{"compound": "a-Al2O3 (7.2 OH/nm²)", "system": "reaction O-[C6H15Si]* + MoCl5 → O-MoCl4* + [C6H15Si]Cl at a full inhibitor layer of butyl(dimethylamino)dimethylsilane (bound by SiMe2(nBu)(NMe2) + H* → SiC6H15* + C2H7N; 2.7 per nm²), less one molecule per cell,, 1.11 nm² supercell", "method": "r2SCAN+rVV10", "remark": "not checked against measurements; one patch of a glass that a learned potential made; the reference layer relaxed to a lower form; the slab has a lower form", "ΔE_rxn (separated reactants → adsorbed products) [eV]": -1.44, "reaction energy to the fully separated products, referenced to the separated reactants [eV]": -1.17}